First-principles data

DFT-LDA predicts that cubic YCd3 (Fm-3m) (P = 3 GPa) has a density of states within about 0.2 eV of the Fermi level of 0.299 states/eV per atom and a mean Fermi velocity of 8.703 10⁵ m/s.
SevenNet-0+D3(BJ) (machine-learned potential) predicts that triclinic Bi3AsO7 (P-1) has a bulk modulus of 93 GPa.
rev-vdW-DF2 gives hexagonal YNbSe2Te2 (P-6m2) (remark: doubtful) a density of states within about 0.2 eV of the Fermi level of 0.993 states/eV per atom.
GGA-PBEsol gives orthorhombic PtNiCu2Al4 (Pmmm) (remark: doubtful: it includes the strain energy of another functional's geometry) an energy of formation of -0.52 eV per atom.
GGA-PBEsol predicts that trigonal ZrSi5Ge6 (P3m1) has an energy of formation of 0.12 eV per atom.
GGA-PBE predicts that monoclinic ordered Sc0.75In0.25N (C2/m) (-1% (001) biaxial strain) has a lattice constant a of 10.55 Å, a lattice constant b of 3.202 Å, a lattice constant c of 5.614 Å, a density of 5.424 g/cm³, a mean distance to the nearest neighbour of 2.230 Å and a shortest distance from N to its first shell of neighbours of 2.210 Å.
PET-OMat-S+D3(BJ) (machine-learned potential) gives trigonal GaAl2N3 (P3m1) (under +4.5% shear between [11-20] and [1-100]) an energy relative to the unstrained cell of 9.361 meV/atom and a shear stress of 6.151 GPa.
GGA-PBE gives Au2ScGaO4 (P-3m1) a shear modulus (Hill average) of 47.25 GPa, a Young's modulus (Hill average) of 127.5 GPa, an elastic constant C11 of 197.6 GPa, an elastic constant C12 of 79.41 GPa, an elastic constant C13 of 100.0 GPa and an elastic constant C33 of 372.8 GPa.
GFN1-xTB (tight binding) predicts that orthorhombic ordered Zr0.25Ti0.75O2 (C222) (-0.8% [001] uniaxial strain) has a volume of 10.8 Å³ per atom.
GFN1-xTB (tight binding) predicts that orthorhombic ordered W0.75Mo0.25S2 (Imm2) (+1.5% (010) biaxial strain) has a mean electron mass of 0.72 electron masses.
WC gives tetragonal ZrSF2 (P4/mmm) a calculated smallest direct gap of 1.258 eV.
BLYP gives Ge3Si3N8 (R3) (+1.5% uniaxial strain along [0001]) (remark: doubtful) a hole mass (harmonic mean over directions) of 1.401 m_e.
r2SCAN meta-GGA gives Ni3Sn2Bi2 (C2/m) (+3% biaxial strain in the (001) plane) a longest distance from Sn to its first shell of neighbours of 2.788 Å and a strain normal to the (001) plane of -2.834 %.
r2SCAN meta-GGA gives MgZnS2 (Cm) (+2.4% biaxial strain in the (001) plane, other dimensions held) a mean distance to the nearest neighbour of 2.398 Å, a shortest distance from Zn to its first shell of neighbours of 2.366 Å and a longest distance from Zn to its first shell of neighbours of 2.396 Å.
optB88-vdW gives tetragonal Li5AgO2S (P4/mmm) (-0.75% [100] uniaxial strain) (remark: doubtful) a hole mass (harmonic mean over directions) of 1.213 m_e.
r2SCAN meta-GGA gives Ag2AuSn (Pmmn) (remark: doubtful: it includes the strain energy of another functional's geometry) an energy of formation of -0.02 eV per atom.